First-principles data

Crystal; Space group; System; Functional; Remark; Result
orthorhombic AuPt3B4; C222, #21; -; r²SCAN; -; E_form 0.0 eV/atom
Sr8AuP5; I-4; neutral Sr vacancy (site 2 of 2), 28-atom cell, from the pure elements; MS1; doubtful: it includes the strain energy of another functional's geometry; formation enthalpy 3.4 eV
trigonal Bi2Zr6Mg; P31m, #157; neutral magnesium antisite on the zirconium site (Mg_Zr) (12-fold site), calculated in a cell of 27 atoms; HSEsol; -; N(E) within ~0.4 eV of E_F 0.543 states/eV per atom
H2ZnSO5; C2/c; neutral Zn vacancy, 36-atom cell; mBEEF; doubtful: the moment doesn't fit the electron count, so bands are partly filled on this k-mesh; "total magnetic moment per cell 0.780 μB; maximum local spin moment 0.108 μB"
hexagonal Ti5Sb3; P63/mcm, #193; scandium substitutional on titanium (Sc_Ti) (8-fold site), substituted fraction x = 1/20; r²SCAN; -; energy of substitution 0.0 eV
Ti5Nb2; C2/c; (001) surface, 8.0 Å film; r²SCAN; -; WF 3.4 eV
cubic AuSr6Ba2; Fm-3m, #225; (111) slab, 21.1 Å slab; HSE03; -; WF 2.5 eV
AgTl2CrCl6; C2/m; neutral Cr interstitial, 30-atom cell; HSE06; -; "theoretical max. energy gap near E_F 0.882 eV; theoretical occupied-unoccupied gap 0.527 eV; total magnetic moment per cell 15 μB; maximum local spin moment 3.537 μB"
tetragonal Ir8BaP4; I4/m, #87; (110) slab, 14.6 Å slab; PBEsol; -; E_surf 2.1 J/m²
monoclinic Pt2Mg3Ba2; C2/m, #12; (110) slab, 4.0 Å slab; WC; -; WF 2.2 eV
tetragonal NiFe2Mn; P4mm, #99; (110) slab, 5.2 Å slab; MEAM (force field); -; E_surf 2.1 J/m²
tetragonal In3Sc2YN6; P4/mmm, #123; -; BEEF-vdW; -; "theoretical max. energy gap near E_F 0.447 eV; theoretical occupied-unoccupied gap 0.447 eV"
tetragonal GaAgMg2Se4; I-42m, #121; -; LDA; -; harmonic average of the effective mass of holes over crystal directions 0.340 mₑ
Fe5Al8; I-43m; Ti substituting for Fe (12-fold site), 1 in 10; LDA; -; "N(E) within ~0.4 eV of E_F 0.671 states/eV per atom; near-E_F spin polarization -39.41 %; total magnetic moment per cell 9.994 μB; maximum local spin moment 1.570 μB"
monoclinic Sc3GeTe2; C2/c, #15; (010) slab, 6.0 Å slab; HSE06; doubtful: it includes the strain energy of another functional's geometry; E_surf 1.4 J/m²
trigonal Ga2ZnGeO6; P-3m1, #164; -; r²SCAN; -; "unit-cell edge length a 3.017 Å; c 14.25 Å"
B2 AlPd; Pm-3m, #221; copper substitutional on aluminum (Cu_Al), substituted fraction x = 1/16; LDA; -; N(E) within ~0.4 eV of E_F 0.329 states/eV per atom
HfTiS4; P21/m; neutral S interstitial, 36-atom cell, from the pure elements; HSE06+D3(BJ); doubtful: it includes the strain energy of another functional's geometry; formation enthalpy 0.7 eV
hexagonal InNi2Y; P63/mmc, #194; neutral nickel vacancy defect (Vac_Ni), calculated in a cell of 32 atoms; r²SCAN; -; "mean outward relaxation of the nearest neighbours around the defect 0.021 Å; displacement d_max of the most displaced host atom 0.204 Å"
Nb3Mo5; Im-3m; neutral Mo vacancy (next to 2 Mo and 6 Nb), 32-atom cell; HSE06; -; N(E) within ~0.4 eV of E_F 0.561 states/eV per atom
triclinic Zn4Cd2SeTe5; P1, #1; neutral zinc vacancy defect (Vac_Zn) (site 1 of 4), 24-atom host supercell, chemical potentials taken from the elemental phases; PET-OMAD-S (machine-learned potential); -; formation enthalpy 2.2 eV
Ga4N2PAs; Cm; (010) surface, 3.5 Å film; HSE06; -; valence band maximum below the vacuum level 6.0 eV
trigonal Zn3MgSe3Te; P3m1, #156; (11-20) slab, 10.3 Å slab; HSE06; -; conduction band minimum below the vacuum level 3.4 eV
monoclinic CuPtLa3; C2/m, #12; (010) slab, 8.1 Å slab; PBEsol; -; N(E) within ~0.2 eV of E_F 1.085 states/eV per atom